DFT results

According to vdW-DF2, Fe2PtNi(100) surface (I-4m2) (7.3 Å film) has a work function Φ of 4.4 eV.

At the r2SCAN meta-GGA level, AlB2-type yttrium diboride(10-11) surface (20.5 Å film) shows a work function Φ of 3.2 eV.

According to r2SCAN meta-GGA, LaRhIn(10-10) surface (P-62m) (19.6 Å film) has a work function Φ of 2.8 eV.

According to r2SCAN meta-GGA, Ta5W3(110) surface (P4/mmm) (6.8 Å film) has a work function Φ of 4.8 eV.

At the HSE12 level, a thin film exposing the (11-20) face of Pt2NiAg (about 8 Å thick, with Zn for the outermost Ag) (remark: doubtful: the cells may be in different spin or electronic states, so their differences needn't come from the stated change) shows a work function Φ of 4.4 eV.

At the DFT (PBEsol) level, the (010) surface of V5Mn6Ge (Cmmm) (6.0 Å film) (remark: doubtful) shows a work function Φ of 5.1 eV.

At the HSE03 level, a (100) film of Pd8CuIn2 (about 13 Å thick (on the ordered crystal's own axes), with Sn for the outermost In) (remark: doubtful: this k-mesh is coarse for a metal) shows a work function Φ of 4.4 eV.

At the DFT (PBEsol) level, Hf3TiP4(11-20) surface (P3m1) (9.0 Å film) shows a work function Φ of 4.1 eV.